Simulation summary

DD-r2SCAN gives Mo on the In site neighboring Zn on the In site (MoIn–ZnIn) in bixbyite In<sub>2</sub>O<sub>3</sub> [No. 206] (global-minimum configuration found for each charge state) (remark: not checked against measurements) a lowest eigenvalue of the elastic dipole tensor in charge state +2, with the Fermi level at the VBM (positive for lattice expansion) of -7.3 eV, an elastic dipole tensor, middle principal component, q = +2, E<sub>F</sub> at VBM, positive if the defect expands the lattice of -5.2 eV and a largest principal value of the elastic dipole tensor in charge state +2 with the Fermi level at the VBM (positive for lattice expansion) of -2.6 eV.

r²SCAN predicts that F on the O site neighboring Zr on the Hf site (FO–ZrHf) in baddeleyite-type HfO<sub>2</sub> (global-minimum configuration found for each charge state) (remark: the supercell may bias an open shell's anisotropy; not checked against measurements) has a minimum principal component of the elastic dipole tensor for q = 0 (positive = expansive) of -0.7 eV, an intermediate eigenvalue of the elastic dipole tensor in charge state 0 (positive for lattice expansion) of 3.2 eV and a P<sub>1</sub> in the 0 charge state (elastic dipole principal values ordered P<sub>1</sub> ≥ P<sub>2</sub> ≥ P<sub>3</sub>, positive for dilatation of the crystal) of 8.3 eV.

r²SCAN gives interstitial Co in rutile SnO2 [P42/mnm] (in the lowest form on its migration path) (remark: the supercell may bias an open shell's anisotropy; not checked against measurements) a lowest eigenvalue of the elastic dipole tensor in charge state +3, with the Fermi level at the VBM (positive for lattice expansion) of 2.9 eV, an elastic dipole tensor, middle principal component, q = +3, E<sub>F</sub> at VBM, positive if the defect expands the lattice of 4.8 eV and a largest principal value of the elastic dipole tensor in charge state +3 with the Fermi level at the VBM (positive for lattice expansion) of 15.8 eV.

DD-r2SCAN gives Tc incorporated on the Zn sublattice in B4 zinc(II) oxide (most stable configuration of each charge state) (remark: not checked against measurements) a lowest eigenvalue of the elastic dipole tensor in charge state +1, with the Fermi level at the VBM (positive for lattice expansion) of 4.2 eV, an elastic dipole tensor, middle principal component, q = +1, E<sub>F</sub> at VBM, positive if the defect expands the lattice of 11.2 eV and a largest principal value of the elastic dipole tensor in charge state +1 with the Fermi level at the VBM (positive for lattice expansion) of 14.7 eV.

r²SCAN gives C on the B site neighboring O on the N site (CB–ON) in zinc-blende BN (global-minimum configuration found for each charge state) (remark: not checked against measurements) a lowest eigenvalue of the elastic dipole tensor in charge state +1, with the Fermi level at the VBM (positive for lattice expansion) of -4.7 eV, an elastic dipole tensor, middle principal component, q = +1, E<sub>F</sub> at VBM, positive if the defect expands the lattice of -4.7 eV and a largest principal value of the elastic dipole tensor in charge state +1 with the Fermi level at the VBM (positive for lattice expansion) of 18.7 eV.

DD-r2SCAN predicts that B on the Ga site neighboring an interstitial Be atom (B<sub>Ga</sub>–Be<sub>i</sub>) in GaN (global-minimum configuration found for each charge state) (remark: not checked against measurements) has a lowest eigenvalue of the elastic dipole tensor in charge state +2, with the Fermi level at the VBM (positive for lattice expansion) of -11.7 eV, an elastic dipole tensor, middle principal component, q = +2, E<sub>F</sub> at VBM, positive if the defect expands the lattice of -3.5 eV and a largest principal value of the elastic dipole tensor in charge state +2 with the Fermi level at the VBM (positive for lattice expansion) of 8.4 eV.

DD-r2SCAN gives N on O's site next to Si on Al's site in rhombohedral LaAlO3 [R-3c] (in its lowest form at each charge) (remark: rough, as the host's stress is far from linear; not checked against measurements) a minimum principal component of the elastic dipole tensor for q = 0 (positive = expansive) of -5.9 eV, an intermediate eigenvalue of the elastic dipole tensor in charge state 0 (positive for lattice expansion) of -4.5 eV and a P<sub>1</sub> in the 0 charge state (elastic dipole principal values ordered P<sub>1</sub> ≥ P<sub>2</sub> ≥ P<sub>3</sub>, positive for dilatation of the crystal) of -0.8 eV.

GGA-PBEsol predicts that interstitial Hf in cubic BAs [F-43m] (in the lowest form on its migration path) (remark: not checked against measurements) has a lowest eigenvalue of the elastic dipole tensor in charge state +2, with the Fermi level at the VBM (positive for lattice expansion) of 21.5 eV, an elastic dipole tensor, middle principal component, q = +2, E<sub>F</sub> at VBM, positive if the defect expands the lattice of 24.2 eV and a largest principal value of the elastic dipole tensor in charge state +2 with the Fermi level at the VBM (positive for lattice expansion) of 24.2 eV.